DFT results

## Al-doped monoclinic Hf₀.₅Zr₀.₅O₂ (P21/c) with Al on 6.25% of cation sites and charge-compensating vacancies on 1.56% of O sites, clamped to the polar phase's (001) plane at +1% biaxial strain, in its own lowest orientation, one quasi-random Hf15Zr15Al2O63 cell
HSE06 on r2SCAN+rVV10 geometries results
remark: not checked against measurements
calculated band gap (counting any defect levels): 5.41 eV